Simulation summary

LDA + Landauer transport predicts that Mn at the Σ9 (114)[1-10] symmetric tilt grain boundary in fcc Cu (substituting for Cu, 3.69 solute atoms per nm²) (remark: the same calculation in r2SCAN missed its lab check on pure metals' clean boundaries; a lower structure may exist; what a magnetic solute adds depends strongly on the functional; may not be converged) has a specific resistance added to the clean boundary's of 0.129 fΩ m², a specific resistance of 0.244 fΩ m², a mean electron reflection probability of 21.7 % and a Landauer conductance per area of 0.8899 ×10¹⁵ S/m². r2SCAN+rVV10 predicts that one Rh atom on free-standing graphene with a divacancy whose 4 rim atoms each carry one H (remark: not checked against measurements; a trap on the path costs more to leave; leaving the opening costs more) has a barrier to pass through the sheet from where it lands of 0.40 eV.